{"compound": "ordered W0.5Mo0.5Co3", "space_group": "P4/mmm", "method": "PET-OMat-S (machine-learned potential)", "bulk elastic modulus [GPa]": 247}